a-SiO2 surface at a coverage of 4.1 OH/nm², band of the Si-O stretch of O bonded to Hf and Si (mixed with the symmetric Hf-O stretch of O bonded to Hf and Si; the higher in wavenumber of 2 such; one mode per cell) at the reacting site after the step O-H* + O-HfCl3* → (O)2HfCl2* + HCl (earlier: HfCl4 binds at O-H and loses Cl as HCl), cell area 1.5 nm² by GGA-PBEsol (remark: such values missed their lab check in r2SCAN+rVV10; one small patch, and a learned potential made the glass; the product may have lower forms) -> harmonic wavenumber 1063 cm-1
hydroxylated m-HfO2(-111) with 2.3 terminal OH, 2.3 bridging OH and 2.3 adsorbed H2O per nm², band of the scissor of OH2 bonded to Hf (3 modes per cell), cell area 1.3 nm² by GGA-PBEsol (remark: such values missed their lab check in r2SCAN+rVV10) -> harmonic wavenumber (intensity-weighted mean) 1604 cm-1
clean, 2×1-reconstructed (001) face of silicon, band of the umbrella of SiH3 bonded to Si (one mode per cell) at the reacting site after the step SiH4(g) → SiH3* + H* (at the two atoms of one dimer (bare Si and bare Si)), cell area 2.4 nm² by rev-vdW-DF2 (remark: the product may have lower forms) -> harmonic wavenumber 835 cm-1
4H-SiC, C(i)-N(i), 4H polytype, charge -1, C1 symmetry, local vibrational mode: the highest of 7, shared by the defect's N and C by PBEsol at r²SCAN's lattice -> harmonic wavenumber 1298 cm-1